Calculations on rhombohedral Cd2BiSbO6 in #148 with PBEsol+U+D3(BJ) yield a ΘD (elastic) of 387.7 K.

With DFT-PBEsol, we obtain for tetragonal magnesium scandium zirconium nitride MgSc2ZrN4 in #121 a ΘD (elastic) of 477.9 K.

With DFT-PBEsol, we obtain for rhombohedral vanadium palladium sulfide VPdS2 in #166 a ΘD (elastic) of 430.3 K.

With DFT-PBEsol, we obtain for tetragonal cesium rubidium calcium phosphide CsRbCa2P2 in #99 a ΘD (elastic) of 205.4 K.